{"formula": "trigonal ordered Ga0.5Al0.5N", "sg": "#156", "case": "-1% (0001) biaxial strain", "xc": "DFT-PBEsol", "lattice parameter along the a axis [Å]": 3.115, "length of lattice vector c [Å]": 5.121, "density [g/cm^3]": 4.814, "⟨dNN⟩ [Å]": 1.901, "shortest Al–X distance (X in the first shell) [Å]": 1.893, "longest Al–X distance (X = first-shell neighbor) [Å]": 1.895}
{"formula": "cubic Cu", "sg": "#225", "xc": "DFT-PBE", "lattice parameter along the a axis [Å]": 3.635, "density [g/cm^3]": 8.790, "⟨dNN⟩ [Å]": 2.570, "expt.": "a = 3.61 Å (cubic), density 8.92 g/cm³ (annealed)"}
{"formula": "monoclinic Cu4 Ni3", "sg": "#12", "case": "+1% [010] uniaxial strain", "xc": "DFT-PBEsol", "lattice parameter along the a axis [Å]": 8.247, "cell parameter along the b axis [Å]": 2.513, "length of lattice vector c [Å]": 7.438, "density [g/cm^3]": 9.310, "⟨dNN⟩ [Å]": 2.463, "shortest Ni–X distance (X in the first shell) [Å]": 2.439}
{"formula": "orthorhombic Ta1 W1", "sg": "#65", "case": "+1.2% (001) biaxial strain", "xc": "DFT-PBEsol", "lattice parameter along the a axis [Å]": 3.242, "cell parameter along the b axis [Å]": 4.618, "length of lattice vector c [Å]": 4.456, "density [g/cm^3]": 18.16, "⟨dNN⟩ [Å]": 2.756, "shortest Ta–X distance (X in the first shell) [Å]": 2.756}
{"formula": "hexagonal Ga1 In1 O6 Y2", "sg": "#187", "case": "P = 6 GPa", "xc": "DFT-PBE", "lattice parameter along the a axis [Å]": 3.587, "length of lattice vector c [Å]": 11.81, "density [g/cm^3]": 5.785, "⟨dNN⟩ [Å]": 2.058, "shortest O–X distance (X in the first shell) [Å]": 1.861, "longest O–X distance (X = first-shell neighbor) [Å]": 2.293}
{"formula": "LiSbTe2", "sg": "P-3m1", "case": "-2% uniaxial strain along [0001]", "xc": "DFT-PBEsol", "lattice parameter along the a axis [Å]": 4.285, "length of lattice vector c [Å]": 6.830, "density [g/cm^3]": 5.869, "⟨dNN⟩ [Å]": 2.977, "shortest Sb–X distance (X in the first shell) [Å]": 3.068, "longest Sb–X distance (X = first-shell neighbor) [Å]": 3.068}
{"formula": "trigonal Ba1 Cr2 O8 Si2", "sg": "#164", "xc": "PBE+U", "lattice parameter along the a axis [Å]": 5.432, "length of lattice vector c [Å]": 8.308}
{"formula": "Ba3ZrTi2O9", "sg": "P4mm", "xc": "DFT-PBEsol", "lattice parameter along the a axis [Å]": 4.053, "length of lattice vector c [Å]": 12.13, "density [g/cm^3]": 6.188, "⟨dNN⟩ [Å]": 2.145, "shortest O–X distance (X in the first shell) [Å]": 1.871, "longest O–X distance (X = first-shell neighbor) [Å]": 2.068}
{"formula": "tetragonal Ag2 Au3 Cu7", "sg": "#115", "xc": "DFT-PBEsol", "lattice parameter along the a axis [Å]": 3.770, "length of lattice vector c [Å]": 11.54, "density [g/cm^3]": 12.67, "⟨dNN⟩ [Å]": 2.636}
{"formula": "orthorhombic Bi1 Pb11", "sg": "#25", "case": "-0.8% [001] uniaxial strain", "xc": "DFT-PBEsol", "remark": "doubtful: the k-mesh, or the interpolation on it, may be too coarse", "lattice parameter along the a axis [Å]": 3.489, "cell parameter along the b axis [Å]": 17.11, "length of lattice vector c [Å]": 5.964, "⟨dNN⟩ [Å]": 3.449, "shortest Bi–X distance (X in the first shell) [Å]": 3.450, "longest Bi–X distance (X = first-shell neighbor) [Å]": 3.583}
{"formula": "NbWZr2Se8", "sg": "P3m1", "case": "at 6 GPa", "xc": "PBE+D3(BJ)", "lattice parameter along the a axis [Å]": 3.421, "length of lattice vector c [Å]": 24.02, "density [g/cm^3]": 7.442, "⟨dNN⟩ [Å]": 2.597, "mean distance between the zirconium site and the 6 closest atoms [Å]": 2.631}
{"formula": "tetragonal C1 Ge1 Sn2", "sg": "#115", "case": "P = 4 GPa", "xc": "DFT-PBE", "lattice parameter along the a axis [Å]": 3.894, "length of lattice vector c [Å]": 5.658, "density [g/cm^3]": 6.233, "⟨dNN⟩ [Å]": 2.343, "shortest Ge–X distance (X in the first shell) [Å]": 2.559, "longest Ge–X distance (X = first-shell neighbor) [Å]": 2.559}